DFT results

We ran HSE06 on As2CsK3Na2 [P3m1] and found that its computed bandgap energy is 0.80 eV.
When P4Pd4Zr3 [Pm] is calculated with HSE06, the computed bandgap energy is 0.00 eV.
We ran r2SCAN on MgPt3Sn5 [C2/c] and found that its computed bandgap energy is 0.00 eV.
When AgAsO4 [C2/c] is calculated with HSE06, the computed bandgap energy is 2.79 eV.
When Ag5Cu3O16P4 [C2/c] is calculated with r2SCAN, the computed bandgap energy is 0.10 eV.
We ran HSE06 on Ba3CaO9Rh2 [P-3m1] and found that its computed bandgap energy is 0.34 eV.
When Ag2CaF5 [Pbcn] is calculated with HSE06, the computed bandgap energy is 0.00 eV.
When C9H9NNaO7PS [P-1] is calculated with HSE06, the computed bandgap energy is 2.76 eV.